* beryllium nitride(11-20) surface in P63/mmc, hexagonal, Be3N2-terminated, with Be3N2 beneath, from the bulk band edges: hybrid DFT (HSE06) E_vac − E_CBM 1.58 eV
* B6Ba6O18SrZr(10-11) surface in R-3, rhombohedral, BO-terminated, with SrO2 beneath, from the bulk band edges: hybrid DFT (HSE06) E_vac − E_CBM 1.10 eV
* Cs3BiO3 in P213, (100) surface, ending in O over Cs, BiO and Cs2O, from the bulk band edges: hybrid DFT (HSE06) E_vac − E_CBM 0.68 eV
* K3ZnH5 in I4/mcm, (110) surface, ending in half a plane of K2H2 over K, from the bulk band edges: hybrid DFT (HSE06) E_vac − E_CBM 0.02 eV